First-principles data

CsH2PdRb (space group Cmcm)
functional: r2SCAN
formation energy: -0.3 eV per atom

Cl2CoO8 (space group R-3), two-dimensional crystal, 1L nanosheet
functional: rVV10
formation energy: 0.0 eV per atom

Mn2PtNi6 (space group C2/m)
functional: r2SCAN
remark: doubtful: it includes the strain energy of another functional's geometry
formation energy: -0.2 eV per atom

V6Ir3Rh (space group Amm2)
functional: MACE-MPA-0 (machine-learned potential)
formation energy: -0.3 eV per atom

RuZr4 (space group R-3m)
functional: MS-PBEl
remark: doubtful: it includes the strain energy of another functional's geometry
formation energy: -0.2 eV per atom

Ag4BaS4Se4Sn2Sr (space group P2)
functional: PBEsol
formation energy: -0.7 eV per atom

AlY4Zn3 (space group R-3m)
functional: HSE06
formation energy: -0.4 eV per atom

Pd5Sn (space group C2/m)
functional: PET-MAD-S 1.6 (machine-learned potential)
formation energy: -0.4 eV per atom

Ag7Al2AuSb (space group Cm)
functional: PET-OMAD-S (machine-learned potential)
formation energy: -0.1 eV per atom

CoGaMo4S6Se2 (space group R3m)
functional: PET-OMat-S (machine-learned potential)
formation energy: -0.6 eV per atom

Hf2TiRh3 (space group P4/mmm)
functional: r2SCAN+SOC
remark: doubtful: it includes the strain energy of another functional's geometry
formation energy: -0.8 eV per atom

Au2In2BiSb (space group P-4m2)
functional: LDA
remark: doubtful: it includes the strain energy of another functional's geometry
formation energy: -0.1 eV per atom

NbTe2 (niobium ditelluride) (space group P63/mmc)
functional: MACE-MPA-0 (machine-learned potential)
remark: doubtful: it includes the strain energy of another functional's geometry
formation energy: -0.5 eV per atom

Hf8Ti (space group P6/mmm)
functional: OFR2
formation energy: 0.1 eV per atom

TiNb2TaCo4Si4 (space group Pmm2)
functional: PET-OMat-S (machine-learned potential)
formation energy: -0.3 eV per atom

B5P2AsSb2 (space group R3m)
functional: HSE06
remark: doubtful: it includes the strain energy of another functional's geometry
formation energy: 0.0 eV per atom

Pd4RhY5 (space group P4/mmm)
functional: HSE06
remark: doubtful: it includes the strain energy of another functional's geometry
formation energy: -1.0 eV per atom

Mo2Cr2CN3 (space group P3m1)
functional: LDA
remark: doubtful: it includes the strain energy of another functional's geometry
formation energy: -0.7 eV per atom

BNb4Si (space group P4/mcc)
functional: HSE06
remark: doubtful: it includes the strain energy of another functional's geometry
formation energy: -0.7 eV per atom

SrCa3Au2P2 (space group Cm)
functional: PET-OMat-S (machine-learned potential)
formation energy: -0.9 eV per atom

Ni5SnSe2 (space group I4/mmm)
functional: TM
remark: doubtful: it includes the strain energy of another functional's geometry
formation energy: -0.3 eV per atom

AlAs2Hf6 (space group P-62m)
functional: SevenNet-l3i5 (machine-learned potential)
formation energy: -0.6 eV per atom

AlPb2Ti5 (space group I4/mcm)
functional: HSE06
remark: doubtful: it includes the strain energy of another functional's geometry
formation energy: -0.2 eV per atom

Co3FeHf2Ni3 (space group P1)
functional: MACE-MPA-0 (machine-learned potential)
formation energy: -0.3 eV per atom